formula  case  theory  remark  quadrupole coupling C_Q of ¹⁷O [MHz]
low-density amorphous InGaZnO₄ (4.75 g/cm³)  O atom (bonded to 2 In and 1 Ga; 3.62 Å from the defect) at interstitial H (charge +1; as a hydroxyl; nearest metals Zn at 2.6 Å, In at 2.6 Å, In at 2.7 Å, Ga at 3.3 Å and Ga at 3.6 Å)  LAK on r2SCAN geometries  such values missed their lab check; a learned potential made the glass; includes a lasting rearrangement of the glass  4.78